compound, space group, system, method, remark, result, expt.
Zn3Sb2, "Pn-3m, #224", -, SCAN, doubtful, electronic density of states near the Fermi level (within about 0.2 eV) 0.250 states/eV per atom, -
HfZrNbN3, "P-3m1, #164", ε_biax = -3% in the (0001) plane, GGA-PBEsol, -, atomic volume 10.8 Å³/atom, -
double perovskite LiSr2ReO6, Fm-3m, -, GGA-PBEsol, -, theoretical lowest direct bandgap 1.884 eV, -
rock-salt LiCl, Fm-3m, -, GGA-PBEsol, -, cell length a 5.061 Å; crystallographic density D_x 2.172 g cm⁻³; nearest-neighbor distance averaged over all atoms 2.530 Å, "a = 5.13 Å (rock-salt (B1), 298 K), density 2.068 g/cm³ (single crystal, 295 K)"